First-principles data

[PBE] MnP-type NiSi (100) surface [Pnma], 5.1 Å film (remark: doubtful: it includes the strain energy of another functional's geometry): surface energy γ = 2.23 J m⁻²
[PBE] β-Si3N4, neutral silicon vacancy (V_Si), 42-atom cell (remark: doubtful: the moment doesn't fit the electron count, so bands are partly filled on this k-mesh): net spin magnetization integrated over the cell = 3.788 μ_B, largest on-site spin moment = 0.651 μ_B
[optB88-vdW] Ni3Ir (11-20) surface [R-3m], 7.8 Å film (remark: doubtful: it includes the strain energy of another functional's geometry): surface energy γ = 2.68 J m⁻²
[PBEsol] Ti3TaSi4 [Pmmm], neutral oxygen interstitial (O_i), 32-atom cell, from the pure elements (remark: doubtful: it includes the strain energy of another functional's geometry): ΔEf = -1.49 eV
[PBEsol] GaInN2 (010) surface [Pmc21], 5.8 Å film: surface energy γ = 1.45 J m⁻²
[PBE] S (001) surface [Cmmm], 10.3 Å film: average nearest-neighbour interatomic distance = 2.345 Å, height difference between the highest and lowest nuclei in the film = 8.010 Å, min. internuclear distance = 2.106 Å
[SCAN] BeSnAs2 [R3m], (11-20) surface, 6.0 Å film (remark: doubtful: it includes the strain energy of another functional's geometry): surface energy γ = 0.74 J m⁻²
[PBE] GeSiO4 (010) surface [P21/c], 6.6 Å film: surface energy γ = 0.84 J m⁻²